## monoclinic hafnium oxide [P2_1/c, No. 14], Ti_Hf-Mg_Hf, ground-state configuration in each charge state
DD-r2SCAN results
remark: not checked against measurements
lowest principal value of the elastic dipole tensor for q = -2, E_F = E_VBM (positive = expansive): -11.9 eV
intermediate principal component of the defect elastic dipole in charge state -2, Fermi energy at the valence-band maximum, positive for a defect that expands the host: -3.5 eV
largest elastic dipole eigenvalue at charge -2, Fermi energy at the valence-band maximum (positive if the lattice expands): 1.7 eV

## monoclinic ZrO2 [P21/c], Sr on Zr's site next to a vacancy of O, in its lowest form at each charge
r²SCAN results
remark: not checked against measurements
lowest principal value of the force dipole tensor at defect charge q = 0 (positive when it dilates the crystal): 6.9 eV
middle principal value of the elastic dipole tensor P_ij at q = 0 (positive = expands the crystal): 9.8 eV
largest eigenvalue of the defect force-dipole tensor at charge 0 (positive when the defect expands the lattice): 14.8 eV

## hexagonal gallium nitride, point defect Os_Ga, ground-state configuration in each charge state
HSEsol results
remark: not checked against measurements
lowest principal value of the elastic dipole tensor for q = +2, E_F = E_VBM (positive = expansive): 0.4 eV
intermediate principal component of the defect elastic dipole in charge state +2, Fermi energy at the valence-band maximum, positive for a defect that expands the host: 8.9 eV
largest elastic dipole eigenvalue at charge +2, Fermi energy at the valence-band maximum (positive if the lattice expands): 9.7 eV

## 4H-silicon carbide, P_Si-Mg_Si, ground-state configuration in each charge state
r²SCAN results
remark: not checked against measurements
lowest principal value of the force dipole tensor at defect charge q = 0 (positive when it dilates the crystal): 2.3 eV
middle principal value of the elastic dipole tensor P_ij at q = 0 (positive = expands the crystal): 7.0 eV
largest eigenvalue of the defect force-dipole tensor at charge 0 (positive when the defect expands the lattice): 10.8 eV